Ca3Cd(O2)4 [P2] by HSE06 → theoretical least direct gap 4.48 eV, theoretical band gap with spin-orbit coupling 4.38 eV
CsAlSe2 [C2/c] by HSE06 → theoretical least direct gap 3.50 eV, theoretical band gap with spin-orbit coupling 3.49 eV
Li2Be7Nb2O11 [R3m] by HSE06 → theoretical least direct gap 2.85 eV, theoretical band gap with spin-orbit coupling 2.58 eV
KSr7Bi3Te3 [R3] by HSE06 → theoretical least direct gap 1.66 eV, theoretical band gap with spin-orbit coupling 1.18 eV
CsBa2W2ReO12 [C2/c] by HSE06 → theoretical least direct gap 4.78 eV
Ga7Se10 [R32] by HSE06 → theoretical least direct gap 2.58 eV, theoretical band gap with spin-orbit coupling 2.53 eV
B-Nb2O5 by HSE06 → theoretical least direct gap 4.22 eV, theoretical band gap with spin-orbit coupling 4.07 eV [lab value: Nb2O5 (amorphous): band gap = 3.4 eV; Nb2O5 (orthorhombic, Pbam): band gap = 3.5 eV]
La3ScO6 [R-3] by HSE06 → theoretical least direct gap 5.63 eV, theoretical band gap with spin-orbit coupling 5.62 eV, density 5.64 g/cm³, energy above competing phases 32 meV/atom
BaAu2SnSe4 [C222_1] by HSE06 → theoretical least direct gap 1.55 eV, theoretical band gap with spin-orbit coupling 1.48 eV
α-P4S4 [C2/c] by HSE06 → theoretical least direct gap 2.94 eV
SrSi4O9 [P2_1] by PBE0 → theoretical least direct gap 7.43 eV, density 2.86 g/cm³, energy above competing phases 38 meV/atom
MgAl2O4 [Pmma] by HSE06 → theoretical least direct gap 6.52 eV